HSE06 ΔSCF on r2SCAN+rVV10 geometries predicts that a surface Hf atom (bonded to 6 O, and to N of the adsorbate; 1.8 Å below the adsorbate-free surface's top heavy atom) beside intact adsorbed SiH3(NEt2) on hydroxylated m-HfO2(-111) with terminal and bridging OH coverages of 2.3 and 2.3 nm⁻² (coverage 0.76 per nm²) (remark: its lab check passed, but had no case like this; its calibration, in a metal, may not carry over; less sure for a transition metal in a compound) has an EB(Hf 4f7/2) (adsorbate-free surface E_vac = 0, calibrated to one experimental line) of 21.41 eV.